{"formula": "wurtzite GeSi", "sg": "P6_3mc", "xc": "PBE", "theoretical direct band gap [eV]": 0.372}